LDA run on Sr-substituted polar orthorhombic ZrO₂ with Sr on 3.12% of cation sites, having compensating vacancies on 1.56% and uncompensated vacancies on 1.56% of its O sites, stress-free, one quasi-random Zr31SrO62 cell, single domain, axis 1 the long one and 3 along the polarization as counted from fluorite (remark: not checked against measurements) finished: stiffness tensor element c11 = 376 GPa, stiffness tensor element c22 = 361 GPa, stiffness tensor element c33 = 349 GPa, stiffness tensor element c23 = 124 GPa, stiffness tensor element c13 = 128 GPa, stiffness tensor element c12 = 157 GPa